{"formula": "B substituting for Ta in amorphous TaC", "case": "mean over sites", "xc": "r²SCAN", "remark": "not checked against measurements; a learned potential made the glass; sites were chosen for an easy hop of the host's atom", "migration barrier into a neighboring Ta vacancy [eV]": 0.98}